DFT results

Compound, Space group, System, Functional, Remark, Result
Co6Pd2Sn3Sb, Pmm2, -, PBEsol, -, N(E) within ~0.4 eV of E_F 1.261 states/eV per atom; spin polarisation near the Fermi level -50.62 %; max. atomic spin moment m_s 0.928 Bohr magnetons
bismuth niobium telluride (BiNb₂Te₃), P-3m1, -, SCAN+rVV10, -, N(E) within ~0.4 eV of E_F 0.804 states/eV per atom
Ni-Pd-Zn compound NiPdZn₁₀, Imm2, -, PBEsol, -, N(E) within ~0.4 eV of E_F 0.283 states/eV per atom
samarium chromium molybdenum oxide (Sm₂CrMoO₈), I-4m2, -, r2SCAN, -, N(E) within ~0.4 eV of E_F 0.639 states/eV per atom; spin polarisation near the Fermi level 97.03 %; max. atomic spin moment m_s 5.097 Bohr magnetons
Nb₃SnS₅Se₃, P3m1, -, r2SCAN, -, N(E) within ~0.4 eV of E_F 0.489 states/eV per atom
Mg-Gd-Cu compound Mg₂GdCu, I4/mmm, -, r2SCAN, -, N(E) within ~0.4 eV of E_F 0.450 states/eV per atom; Hill shear modulus 16.79 GPa; VRH-averaged elastic modulus E 45.33 GPa; maximum phonon frequency at Γ (simulation cell) 254.6 cm^-1; max. atomic spin moment m_s 7.401 Bohr magnetons; polycrystalline Poisson's ratio ν (Hill average) 0.349
Ir-Co compound Ir₅Co₇, P3m1, -, r2SCAN, not the ground state, N(E) within ~0.4 eV of E_F 0.827 states/eV per atom; spin polarisation near the Fermi level -30.10 %; max. atomic spin moment m_s 2.137 Bohr magnetons
Ru6Cd5P, Immm, at 20 GPa, r2SCAN, -, N(E) within ~0.4 eV of E_F 0.781 states/eV per atom; spin polarisation near the Fermi level -19.41 %; max. atomic spin moment m_s 0.986 Bohr magnetons
V-Al-Fe compound VAl₂Fe, I4/mmm, -, PBEsol, -, N(E) within ~0.4 eV of E_F 0.852 states/eV per atom; spin polarisation near the Fermi level 6.47 %; max. atomic spin moment m_s 1.863 Bohr magnetons
Ca-La-Ag-Al compound Ca₂LaAg₂Al₇, R-3m, -, rVV10, -, N(E) within ~0.4 eV of E_F 0.415 states/eV per atom
tetragonal Nb₅Ge₃, -, "+1% biaxial strain in the (100) plane, other dimensions held", r²SCAN+D3(BJ)-ATM, -, N(E) within ~0.4 eV of E_F 0.424 states/eV per atom
Ca₂FeO₃Br, P4/nmm, -, r²SCAN+D3(BJ), not the ground state, N(E) within ~0.4 eV of E_F 0.140 states/eV per atom; spin polarisation near the Fermi level -54.83 %; Hill shear modulus 38.43 GPa; VRH-averaged elastic modulus E 93.59 GPa; elastic stiffness coefficient c11 165.4 GPa; elastic stiffness coefficient c12 73.08 GPa